DFT results

- surface-bound C2H6 on aluminum-terminated NiAl(100): rev-vdW-DF2 C–H bond length in the adsorbate 1.10 Å, C–C bond distance in the adsorbate 1.52 Å
- CH3F on the mixed cobalt/silicon-terminated CoSi2 (110) surface: rev-vdW-DF2 C–H bond length in the adsorbate 1.10 Å, C–F bond length in the adsorbate 1.42 Å